DFT (r2SCAN) run on amorphous indium gallium oxide with an atomic In:Ga ratio of 1:5, Ga atom (neighbours O at 1.87, 1.89 and 1.94 Å; nearest metal Ga at 3.00 Å; 1.69 Å from the defect) with the most spin in its sphere at an O vacancy with one H 2.1 Å away (charge 0; as H on metal; the missing O was bonded to 3 Ga; the metals nearest to the vacant site are Ga at 1.7 Å, Ga at 2.2 Å, Ga at 2.4 Å, Ga at 3.2 Å and Ga at 3.4 Å) (remark: not checked against measurements; a learned potential made the glass; this method's Ga and In couplings were 30 to 70% too small in two measured radicals; the isotropic part lacks core polarization; this form is never the stable one in HSE06) finished: isotropic ⁶⁹Ga hyperfine interaction A_iso = 3895 MHz, smallest-magnitude principal value of the ⁶⁹Ga hyperfine tensor = 3814 MHz, ⁶⁹Ga hyperfine principal value (intermediate in magnitude) = 3815 MHz, ⁶⁹Ga hyperfine coupling A_zz (largest-magnitude principal value) = 4057 MHz
DFT (r2SCAN) run on a-Ga2O3, Ga atom (neighbours O at 1.83, 1.85, 1.85 and 1.88 Å; nearest metal Ga at 2.82 Å; 5.21 Å from the defect) at an O vacancy holding one H (charge 0; as H on metal; the missing O was bonded to 3 Ga; nearest metals Ga at 1.8 Å, Ga at 2.3 Å, Ga at 2.8 Å, Ga at 3.1 Å and Ga at 3.6 Å) (remark: not checked against measurements; a learned potential made the glass; this method's Ga and In couplings were 30 to 70% too small in two measured radicals; the isotropic part lacks core polarization; this form is never the stable one in HSE06) finished: isotropic ⁶⁹Ga hyperfine interaction A_iso = 48.5 MHz, smallest-magnitude principal value of the ⁶⁹Ga hyperfine tensor = 45.0 MHz, ⁶⁹Ga hyperfine principal value (intermediate in magnitude) = 45.4 MHz, ⁶⁹Ga hyperfine coupling A_zz (largest-magnitude principal value) = 55.2 MHz
DFT (r2SCAN) run on amorphous gallium zinc oxide with an atomic Ga:Zn ratio of 5:1, Ga atom (neighbours O at 1.87, 1.88, 1.90, 1.95 and 2.18 Å; nearest metal Ga at 2.91 Å; 6.79 Å from the defect) at an O vacancy (charge +1; the missing O was bonded to 4 Ga; nearest metals Ga at 1.8 Å, Ga at 2.0 Å, Ga at 2.2 Å, Ga at 2.4 Å and Ga at 3.0 Å) (remark: not checked against measurements; a learned potential made the glass; this method's Ga and In couplings were 30 to 70% too small in two measured radicals; the isotropic part lacks core polarization; this form is never the stable one in HSE06) finished: isotropic ⁶⁹Ga hyperfine interaction A_iso = 116 MHz, smallest-magnitude principal value of the ⁶⁹Ga hyperfine tensor = 113 MHz, ⁶⁹Ga hyperfine principal value (intermediate in magnitude) = 114 MHz, ⁶⁹Ga hyperfine coupling A_zz (largest-magnitude principal value) = 122 MHz
LAK on r2SCAN geometries run on amorphous indium gallium zinc oxide with an atomic ratio of In:Ga:Zn = 1:4:1, Ga atom (neighbours O at 1.86, 1.87, 1.90, 2.00 and 2.00 Å; nearest metal Zn at 3.09 Å; 4.56 Å from the defect) at an O vacancy holding one H (charge 0; as H on metal; the missing O was bonded to 2 Ga; nearest metals Ga at 1.7 Å, Ga at 2.1 Å, Ga at 2.7 Å, Zn at 2.8 Å and Zn at 3.1 Å) (remark: not checked against measurements; a learned potential made the glass; it may ionize in a larger cell; the isotropic part lacks core polarization; this form is never the stable one in HSE06) finished: isotropic ⁶⁹Ga hyperfine interaction A_iso = 40.6 MHz, smallest-magnitude principal value of the ⁶⁹Ga hyperfine tensor = 39.1 MHz, ⁶⁹Ga hyperfine principal value (intermediate in magnitude) = 39.5 MHz, ⁶⁹Ga hyperfine coupling A_zz (largest-magnitude principal value) = 43.1 MHz
HSE06 on r2SCAN geometries run on amorphous indium gallium zinc oxide with an atomic ratio of In:Ga:Zn = 3:1:2, Ga atom (neighbours O at 1.86, 1.88, 1.94 and 2.30 Å; nearest metal Ga at 2.97 Å; 1.69 Å from the defect) with the most spin in its sphere at an O vacancy with one H 2.7 Å away (charge 0; as H on metal; the missing O was bonded to 1 In, 1 Ga and 2 Zn; the metals nearest to the vacant site are Ga at 1.7 Å, In at 2.0 Å, Zn at 2.8 Å, Zn at 3.0 Å and Zn at 3.0 Å) (remark: not checked against measurements; a learned potential made the glass; it may ionize in a larger cell; this method's Ga and In couplings were 30 to 70% too small in two measured radicals; the isotropic part lacks core polarization; this form is never the stable one in HSE06) finished: isotropic ⁶⁹Ga hyperfine interaction A_iso = 1869 MHz, smallest-magnitude principal value of the ⁶⁹Ga hyperfine tensor = 1802 MHz, ⁶⁹Ga hyperfine principal value (intermediate in magnitude) = 1803 MHz, ⁶⁹Ga hyperfine coupling A_zz (largest-magnitude principal value) = 2001 MHz